Computed values

Calculations on a surface O atom (bonded to 2 Hf, and to Si of the adsorbate; 1.3 Å below the adsorbate-free surface's top heavy atom) beside intact adsorbed SiMe2Cl2 on amorphous HfO2 with 6.7 OH per nm² (coverage 0.84 per nm²) with PBEsol ΔSCF on r2SCAN+rVV10 geometries (remark: its lab check passed, but had no case like this; one small patch, and a learned potential made the glass; at best metastable, as a reacted form is lower; a bond of the surface opens) yield a core-level O 1s binding energy (from the vacuum level of the adsorbate-free surface, calibrated to one measured line) of 535.79 eV and a core-level O 1s binding-energy shift (relative to the substrate's own line) of 1.27 eV.

Calculations on an O atom (in a molecule with no bond to the surface; bonded to H and C; accepting an H bond from N, donating an H bond to N) of intact adsorbed EtOH on non-crystalline Si3N4 functionalized with NH2 at 4.3 groups/nm² and NH at 4.3 groups/nm² (coverage 0.86 per nm²) with HSE06 ΔSCF on r2SCAN+rVV10 geometries (remark: its lab check passed, but had no case like this; one small patch, and a learned potential made the glass; the surface is metastable, as it has a lower form) yield a core-level O 1s binding energy (from the vacuum level of the adsorbate-free surface, calibrated to one measured line) of 536.38 eV.

Calculations on a surface O atom (bonded to 2 Al, and to B of the adsorbate; 0.3 Å above the adsorbate-free surface's top heavy atom) beside the adsorbed product of the step BCl3 → BCl2* + Cl* on pristine (0001) facet of α-phase Al2O3 (coverage 0.73 per nm²) with PBEsol ΔSCF on r2SCAN+rVV10 geometries (remark: its lab check passed, but had no case like this; the product may have lower forms) yield a core-level O 1s binding energy (from the vacuum level of the adsorbate-free surface, calibrated to one measured line) of 538.61 eV and a core-level O 1s binding-energy shift (relative to the substrate's own line) of 3.15 eV.

Calculations on an O atom (in ClOP; bonded to P; accepting 2 H bonds from O) of the adsorbed product of the step O-H* + O-POCl2* → (O)2POCl* + HCl (earlier: POCl3 binds at O-H and loses Cl as HCl) on SiO2 (amorphous, 4.1 surface OH per nm²) (coverage 0.69 per nm²) with HSE06 ΔSCF on r2SCAN+rVV10 geometries (remark: its lab check passed, but had no case like this; one small patch, and a learned potential made the glass; the surface is metastable, as it has a lower form; the product may have lower forms) yield a core-level O 1s binding energy (from the vacuum level of the adsorbate-free surface, calibrated to one measured line) of 537.69 eV and a core-level O 1s binding-energy shift (relative to the substrate's own line) of -0.48 eV.

Calculations on an O atom (bonded to 2 W at 2.14 to 2.15 Å and 2 Hf at 2.26 to 2.40 Å; 3.1 Å from the defect's centre; 1.5 Å into the amorphous HfO2 from the electrode's outer plane) at N on O's site (1.3 Å outside the electrode's outer plane) in a stack of W(110)–amorphous HfO2–W(110) junction with O added at an areal density of 6.2 nm⁻² with r2SCAN ΔSCF (remark: atoms' shifts narrowly missed their lab check; one small model of the interface; the stack has a lower, rebuilt form; the oxide's binding energies are probably too high) yield a core-level O 1s binding energy (from the Fermi level, calibrated to one measured line) of 530.89 eV.

Calculations on a surface O atom (bonded to 3 La, and to C of the adsorbate; 0.4 Å above the adsorbate-free surface's top heavy atom) beside intact adsorbed hexafluoroacetylacetone (enol) on clean hexagonal La2O3(0001) (coverage 0.83 per nm²) with r2SCAN ΔSCF on r2SCAN+rVV10 geometries (remark: its lab check passed, but had no case like this; a little less sure, as it converged slowly) yield a core-level O 1s binding energy (from the vacuum level of the adsorbate-free surface, calibrated to one measured line) of 535.69 eV.

With r2SCAN ΔSCF, we obtain for an O atom (bonded to 2 Al at 1.70 to 1.74 Å with an angle of 126°; 4.0 Å into the amorphous Al2O3 from the electrode's outer plane) in a stack of amorphous Al2O3 film with TaN(001) top and bottom electrodes (remark: atoms' shifts narrowly missed their lab check; one small model of the interface; the stack has a lower, rebuilt form; the oxide's binding energies are probably too high) a core-level O 1s binding energy (from the Fermi level, calibrated to one measured line) of 531.83 eV.

Calculations on a surface O atom (bonded to H and 2 Ti; 1.2 Å below the adsorbate-free surface's top heavy atom) beside intact adsorbed SiF4 on hydroxylated anatase TiO2(001), with 4.7 terminal OH per nm² (coverage 0.78 per nm²) with r2SCAN ΔSCF on r2SCAN+rVV10 geometries (remark: its lab check passed, but had no case like this; the real surface's full reconstruction is left out) yield a core-level O 1s binding energy (from the vacuum level of the adsorbate-free surface, calibrated to one measured line) of 537.06 eV, a core-level O 1s binding-energy shift (relative to the substrate's own line) of 1.40 eV, an initial-state part of the O 1s shift (relative to the substrate's own line) of 0.25 eV and a final-state (screening) part of the O 1s shift (relative to the substrate's own line) of 1.15 eV.

With RPBE ΔSCF on r2SCAN+rVV10 geometries, we obtain for an O atom (in C6H5CoO; bonded to C, and to 3 Ti of the surface) of the adsorbed product of the step CoCp(CO)2 → Co(C5H5)(CO)* + CO* on adsorbate-free Ti(0001) (coverage 0.84 per nm²) (remark: its lab check passed, but had no case like this; the product may have lower forms) a core-level O 1s binding energy (from the Fermi level, calibrated to one measured line) of 532.13 eV.

Calculations on a surface O atom (bonded to H and In, and to Ga of the adsorbate; donating an H bond to O; 2.0 Å below the adsorbate-free surface's top heavy atom) beside the adsorbed product of the step O-H* + O-GaEt2* → (O)2GaEt* + C2H6 (earlier: GaEt3 binds at O-H and loses Et as C2H6) on InGaZnO4 (amorphous, 6.9 surface OH per nm²) (coverage 0.86 per nm²) with r2SCAN ΔSCF on r2SCAN+rVV10 geometries (remark: its lab check passed, but had no case like this; one small patch, and a learned potential made the glass; the surface is metastable, as it has a lower form; the product may have lower forms) yield a core-level O 1s binding energy (from the vacuum level of the adsorbate-free surface, calibrated to one measured line) of 536.10 eV, a core-level O 1s binding-energy shift (relative to the substrate's own line) of 1.55 eV, an initial-state part of the O 1s shift (relative to the substrate's own line) of 0.77 eV and a final-state (screening) part of the O 1s shift (relative to the substrate's own line) of 0.78 eV.

With r2SCAN ΔSCF on r2SCAN+rVV10 geometries, we obtain for an O atom (bonded to Ru, and to As and In of the surface) of intact adsorbed RuO4 on clean In0.5Ga0.5As(110) (coverage 0.69 per nm²) (remark: its lab check passed, but had no case like this; the alloy is an ordered stand-in; a bond of the surface opens; less sure, as electrons probably drifted into a level that the hole pulls down) a core-level O 1s binding energy (from the vacuum level of the adsorbate-free surface, calibrated to one measured line) of 535.97 eV.

With r2SCAN ΔSCF on r2SCAN+rVV10 geometries, we obtain for an O atom (in C3H7O; bonded to C, and to Zn of the surface; accepting 2 H bonds from O) of reacted iPrOH (split into C3H7O (on Zn) and H (on O)) on hydroxylated wurtzite ZnO(0001), with 5.6 bridging OH per nm² (coverage 0.92 per nm²) (remark: the slab has an unscreened polarization field; the slab's own field lowers the top's lines by roughly 0.2 eV against the substrate's; other products may be lower) a core-level O 1s binding energy (from the vacuum level of the adsorbate-free surface, calibrated to one measured line) of 533.89 eV, a core-level O 1s binding-energy shift (relative to the substrate's own line) of 0.62 eV and an initial-state part of the O 1s shift (relative to the substrate's own line) of -0.29 eV.

Calculations on an O atom (bonded to H and C, and to In of the surface) of intact adsorbed iPrOH on bare InP(110) (coverage 0.68 per nm²) with r2SCAN ΔSCF on r2SCAN+rVV10 geometries (remark: its lab check passed, but had no case like this) yield a core-level O 1s binding energy (from the vacuum level of the adsorbate-free surface, calibrated to one measured line) of 537.84 eV.

Calculations on an O atom (in OH; bonded to H, and to Pt of the surface; accepting an H bond from O) of reacted H2O2 (split into 2 × OH (on Pt)) on bare Pt(111) (coverage 0.94 per nm²) with r2SCAN ΔSCF on r2SCAN+rVV10 geometries (remark: other products may be lower) yield a core-level O 1s binding energy (from the Fermi level, calibrated to one measured line) of 529.88 eV.

Calculations on a surface O atom (bonded to 2 Zr, and to Hf of the adsorbate; 0.1 Å below the adsorbate-free surface's top heavy atom; one of 2 alike) beside the adsorbed product of the step O-H* + O-Hf(NEtMe)3* → (O)2Hf(NEtMe)2* + HNEtMe (earlier: Hf(NEtMe)4 binds at O-H and loses NEtMe as HNEtMe) on hydroxylated monoclinic ZrO2(001) surface (7.5 bridging OH/nm²) (coverage 0.93 per nm²) with PBEsol ΔSCF on r2SCAN+rVV10 geometries (remark: its lab check passed, but had no case like this; the product may have lower forms) yield a core-level O 1s binding energy (from the vacuum level of the adsorbate-free surface, calibrated to one measured line) of 534.96 eV and a core-level O 1s binding-energy shift (relative to the substrate's own line) of -0.18 eV.

Calculations on an O atom (bonded to 3 Al at 1.78 to 1.92 Å; 2.5 Å from the defect's centre; 3.7 Å into the amorphous Al2O3 from the electrode's outer plane) at an O vacancy (1.4 Å outside the electrode's outer plane) in a stack of W(110)–amorphous Al2O3–W(110) junction with O added at an areal density of 6.2 nm⁻² with PBEsol ΔSCF on r2SCAN geometries (remark: atoms' shifts narrowly missed their lab check; one small model of the interface; the stack has a lower, rebuilt form; the oxide's binding energies are probably too high) yield a core-level O 1s binding energy (from the Fermi level, calibrated to one measured line) of 532.05 eV.

With HSE06 ΔSCF on r2SCAN+rVV10 geometries, we obtain for an O atom (bonded to C and Al, and to Ga of the surface) of intact adsorbed AlMe2(OiPr) on clean GaN(10-10) (coverage 1.01 per nm²) (remark: its lab check passed, but had no case like this; at best metastable, as a reacted form is lower) a core-level O 1s binding energy (from the vacuum level of the adsorbate-free surface, calibrated to one measured line) of 536.67 eV.

With r2SCAN ΔSCF on r2SCAN+rVV10 geometries, we obtain for an O atom (in CH2O; bonded to C, and to 3 Co of the surface) of the adsorbed product of the step OMe* → H2C=O* + H* (earlier: OMe is adsorbed alone) on adsorbate-free Co(0001) (coverage 1.19 per nm²) (remark: the product may have lower forms) a core-level O 1s binding energy (from the Fermi level, calibrated to one measured line) of 531.24 eV.

Calculations on an O atom (bonded to 3 Pd of the surface) of reacted O3 (split into O2 (on Pd) and O (on Pd)) on adsorbate-free Pd(111) (coverage 0.95 per nm²) with RPBE ΔSCF on r2SCAN+rVV10 geometries (remark: other products may be lower) yield a core-level O 1s binding energy (from the Fermi level, calibrated to one measured line) of 529.57 eV.

With PBEsol ΔSCF on r2SCAN+rVV10 geometries, we obtain for an O atom (bonded to Mo, and to Ti of the surface) of intact adsorbed MoOCl4 on clean TiN(100) (coverage 0.86 per nm²) (remark: its lab check passed, but had no case like this; partly dissociated, with a bond stretched by over 18%; may be in another magnetic state) a core-level O 1s binding energy (from the Fermi level, calibrated to one measured line) of 529.57 eV.

With HSE06 ΔSCF on r2SCAN+rVV10 geometries, we obtain for a surface O atom (bonded to 4 Mg, and to Si of the adsorbate; 0.6 Å above the adsorbate-free surface's top heavy atom) beside intact adsorbed SiHCl3 on clean MgO(100) (coverage 0.71 per nm²) (remark: its lab check passed, but had no case like this; a bond of the surface opens) a core-level O 1s binding energy (from the vacuum level of the adsorbate-free surface, calibrated to one measured line) of 535.82 eV and a core-level O 1s binding-energy shift (relative to the substrate's own line) of 2.13 eV.

Calculations on an O atom (in C6H17HfN2O; bonded to H and Hf; accepting 2 H bonds from O) of the adsorbed product of the step O-Hf(NEtMe)3* + H2O → O-Hf(NEtMe)2(OH)* + HNEtMe (earlier: Hf(NEtMe)4 binds at O-H and loses NEtMe as HNEtMe) on Ta2O5 (amorphous, 4.7 surface OH per nm²) (coverage 0.79 per nm²) with PBEsol ΔSCF on r2SCAN+rVV10 geometries (remark: its lab check passed, but had no case like this; one small patch, and a learned potential made the glass; the surface is metastable, as it has a lower form; the product may have lower forms) yield a core-level O 1s binding energy (from the vacuum level of the adsorbate-free surface, calibrated to one measured line) of 536.20 eV and a core-level O 1s binding-energy shift (relative to the substrate's own line) of 0.85 eV.

With r2SCAN ΔSCF on r2SCAN+rVV10 geometries, we obtain for an O atom (bonded to 2 Si of the surface; one of 2 alike) of reacted RuO4 (split into O2Ru (on Si) and 2 × O (on Si)) on Si(100)-(2×1), with one F on each dimer atom (coverage 0.85 per nm²) (remark: its lab check passed, but had no case like this; other products may be lower) a core-level O 1s binding energy (from the vacuum level of the adsorbate-free surface, calibrated to one measured line) of 537.80 eV.